Computed values

KLi2VO4 (space group I-42m) / HSE / electron band mass: 4.02 mₑ
CaGe3S4 (space group Pm), neutral H interstitial, 32-atom cell / rVV10 / greatest distance moved by any host atom: 0.844 Å
Al4PAs3 (space group Amm2), substitutional N impurity at the P site, 1 in every 4 substituted / GGA-PBEsol / theoretical largest eigenvalue gap in the neighborhood of the Fermi level: 0.794 eV / theoretical ε(lowest unoccupied) − ε(highest occupied): 0.794 eV
Y4Al2O (space group I4/mmm), (100) surface plane, d_slab = 4.5 Å / LDA (remark: doubtful: it includes the strain energy of another functional's geometry) / surface energy σ: 1.2 J/m²